Q: What does r2SCAN+rVV10 give for trifluoroacetylacetone (enol) adsorbed on α-cristobalite SiO2(101) with 4.9 single silanols per nm² (adsorbed without dissociation, 0.61/nm²)?
A: The shortest O-H···O hydrogen bond length, from surface H to acceptor O is 1.76 Å, the largest change in C-O bond length on adsorption is 0.012 Å and the largest change in C-C bond length on adsorption is -0.011 Å.

Q: What does r2SCAN+rVV10 give for Ge(OEt)4 adsorbed on hydroxylated α-Al2O3(0001), with 15.3 bridging OH per nm² (adsorbed without dissociation, 0.73/nm²)?
A: The shortest O-H···O hydrogen bond length, from surface H to acceptor O is 1.86 Å and the largest change in C-O bond length on adsorption is 0.019 Å.